[rev-vdW-DF2] Rh(acac)2 adsorbed on Rh(111) precovered with 15.9 Si per nm², 1.57 nm² cell, acac: acetylacetonate: net Bader charge of the adsorbate = -4.50 e, ΔΦ_ads = -1.20 eV, largest harmonic frequency of the adsorbed species = 3058 cm-1
[rev-vdW-DF2] AlI2* on Al-terminated Al3Ti(110): net Bader charge of the adsorbate = -0.71 e, adsorption-induced work function change at a coverage of one adsorbate per 1.4 nm² = 0.17 eV, largest harmonic frequency of the adsorbed species = 310 cm-1
[rev-vdW-DF2] CCHCCHCHCC adsorbed on Ru(0001) with an O precoverage of 7.9 nm⁻², periodic surface cell of 1.02 square nanometres: net Bader charge of the adsorbate = -1.12 e, ΔΦ_ads = -0.80 eV, largest harmonic frequency of the adsorbed species = 3039 cm-1
[r²SCAN+rVV10] C2F6 adsorbed on bare Cu(111), coverage 1.14 per nm², intact: net Bader charge of the adsorbate = -0.06 e, change in work function on adsorption (ΔΦ) = -0.19 eV
[r²SCAN+rVV10] PH3 on unpassivated NiAl(110), intact molecule, surface coverage 1.08 nm^-2: net Bader charge of the adsorbate = 0.10 e, change in work function on adsorption (ΔΦ) = -0.70 eV
[rev-vdW-DF2] CoCl adsorbed on Si-terminated CoSi2(111): net Bader charge of the adsorbate = -0.69 e, adsorption-induced work function change at a coverage of one adsorbate per 1.12 nm² = 0.07 eV, largest harmonic frequency of the adsorbed species = 288 cm-1
[rev-vdW-DF2] N2 adsorbed on Mo(110) precovered with 5.3 CN per nm², 1.12 nm² cell: net Bader charge of the adsorbate = -1.22 e, ΔΦ_ads = 0.10 eV, largest harmonic frequency of the adsorbed species = 1243 cm-1
[r²SCAN+rVV10] Hf(OiPr)4 adsorbed on amorphous SiO2 with 4.1 OH per nm², intact molecule, surface coverage 0.34 nm^-2 (remark: one small patch, and a learned potential made the glass; the surface is metastable, as it has a lower form; at best metastable, as a reacted form is lower in r2SCAN+rVV10): net Bader charge of the adsorbate = 0.08 e, adsorbate-induced shift of the vacuum level = -0.19 eV
[r²SCAN+rVV10] Ru(EtCp)2 adsorbed on amorphous Si3N4 with 4.3 NH2 and 4.3 NH per nm², intact molecule, surface coverage 0.86 nm^-2 (remark: one small patch, and a learned potential made the glass; the surface is metastable, as it has a lower form): net Bader charge of the adsorbate = -0.02 e, adsorbate-induced shift of the vacuum level = 0.08 eV
[rev-vdW-DF2] Ir(EtCp)(cod) adsorbed on Ir(111) precovered with 5.0 O per nm², 1.61 nm² cell, cod: 1,5-cyclooctadiene: net Bader charge of the adsorbate = 0.49 e, ΔΦ_ads = -1.67 eV, largest harmonic frequency of the adsorbed species = 3153 cm-1
[rev-vdW-DF2] B2 adsorbed on Al/Ir-terminated IrAl(110): net Bader charge of the adsorbate = -0.91 e, adsorption-induced work function change at a coverage of one adsorbate per 1.02 nm² = -0.09 eV, largest harmonic frequency of the adsorbed species = 844 cm-1
[rev-vdW-DF2] CH3O adsorbed on the TiSi2 (131) facet terminated by silicon and titanium (C54 structure, a axis shortest, c axis longest): net Bader charge of the adsorbate = -0.51 e, adsorption-induced work function change at a coverage of one adsorbate per 1.11 nm² = -0.17 eV, largest harmonic frequency of the adsorbed species = 2969 cm-1
[rev-vdW-DF2] SiI2OCH3* on Si-terminated NbSi2(10-12) (remark: some starts fell apart, so it may be short-lived): net Bader charge of the adsorbate = -0.64 e, adsorption-induced work function change at a coverage of one adsorbate per 1.53 nm² = -0.40 eV, largest harmonic frequency of the adsorbed species = 3057 cm-1
[r²SCAN+rVV10] adsorption of TiCl4 on fluorinated anatase TiO2(101) bearing 5.2 terminal and 5.2 bridging F per nm², intact molecule, surface coverage 0.86 nm^-2: net Bader charge of the adsorbate = 0.04 e, adsorbate-induced shift of the vacuum level = -0.07 eV
[r²SCAN+rVV10] H2S adsorbed on Cl-terminated Si(100)-(2×1) with one Cl per dimer atom, intact molecule, surface coverage 0.85 nm^-2: net Bader charge of the adsorbate = 0.01 e, adsorbate-induced shift of the vacuum level = 0.16 eV
[r²SCAN+rVV10] Si2Cl6 on the bare tantalum (110) surface, intact molecule, surface coverage 0.81 nm^-2 (remark: at best metastable, as a reacted form is lower in r2SCAN+rVV10): net Bader charge of the adsorbate = -0.21 e, change in work function on adsorption (ΔΦ) = -0.82 eV
[r²SCAN+rVV10] AlCl3 adsorbed on chlorinated α-Al2O3(0001), with 5.1 terminal Cl and 5.1 bridging OH per nm², coverage 0.73 per nm², intact: net Bader charge of the adsorbate = 0.03 e, adsorbate-induced shift of the vacuum level = -0.04 eV
[r²SCAN+rVV10] WCl6 adsorbed on bare RuAl(110), coverage 1.00 per nm², intact (remark: at best metastable, as a reacted form is lower in r2SCAN+rVV10): net Bader charge of the adsorbate = -0.98 e, change in work function on adsorption (ΔΦ) = 0.66 eV
[rev-vdW-DF2] Ta(CH3O)N_ad on N-term. ε-TaN(10-11): net Bader charge of the adsorbate = 0.15 e, adsorption-induced work function change at a coverage of one adsorbate per 1.12 nm² = -0.43 eV, largest harmonic frequency of the adsorbed species = 2994 cm-1
[r²SCAN+rVV10] W(CO)6 adsorbed on TiN(111), with a full layer of O in the places of the next N, and H on one O in three, coverage 1.08 per nm², intact (remark: an idealized termination): net Bader charge of the adsorbate = 0.00 e, change in work function on adsorption (ΔΦ) = -0.31 eV
[rev-vdW-DF2] CH3CCHC adsorbed on Co(0001): net Bader charge of the adsorbate = -0.83 e, adsorption-induced work function change at a coverage of one adsorbate per 0.85 nm² = -0.66 eV, largest harmonic frequency of the adsorbed species = 2985 cm-1
[r²SCAN+rVV10] HfBr4 on unpassivated RuO2(110), intact molecule, surface coverage 0.85 nm^-2 (remark: partly dissociated, with a bond stretched by over 18%; the slab's magnetism is unchecked; the slab's magnetism is probably much exaggerated; at best metastable, as a reacted form is lower in r2SCAN+rVV10): net Bader charge of the adsorbate = 0.32 e, change in work function on adsorption (ΔΦ) = 1.20 eV, absolute net spin population of the adsorbate from Hirshfeld analysis = 0.05 μB
[rev-vdW-DF2] SiICH2CHCH2 adsorbed on the Co/Si-terminated CoSi(100) surface: net Bader charge of the adsorbate = -0.07 e, adsorption-induced work function change at a coverage of one adsorbate per 1.17 nm² = -0.37 eV, largest harmonic frequency of the adsorbed species = 3077 cm-1
[rev-vdW-DF2] SiH3SiH2SiH2 adsorbed on Si-terminated MnP-type RhSi(011) (axes b < a < c): net Bader charge of the adsorbate = 0.36 e, adsorption-induced work function change at a coverage of one adsorbate per 1.58 nm² = -0.08 eV, largest harmonic frequency of the adsorbed species = 2112 cm-1
[r²SCAN+rVV10] atomic H adsorbed on bare monoclinic HfO2(-111), coverage 0.76 per nm²: net Bader charge of the adsorbate = 0.58 e, adsorbate-induced shift of the vacuum level = -0.19 eV, absolute net spin population of the adsorbate from Hirshfeld analysis = 0.00 μB
[rev-vdW-DF2] CH2CCHCHCHCHCHCH on the Al-terminated (001) surface of θ-phase CuAl2: net Bader charge of the adsorbate = -4.10 e, adsorption-induced work function change at a coverage of one adsorbate per 1.46 nm² = -0.02 eV, largest harmonic frequency of the adsorbed species = 3018 cm-1
[r²SCAN+rVV10] SiCl4 on the bare niobium (110) surface, intact molecule, surface coverage 0.81 nm^-2 (remark: at best metastable, as a reacted form is lower in r2SCAN+rVV10): net Bader charge of the adsorbate = -0.21 e, change in work function on adsorption (ΔΦ) = -0.82 eV